compound  symmetry  functional  elastic stiffness coefficient c33 [GPa]  elastic stiffness coefficient c44 [GPa]  elastic stiffness coefficient c66 [GPa]
BaV2O6·H2O  P212121  PBEsol  35.7  12.9  25.1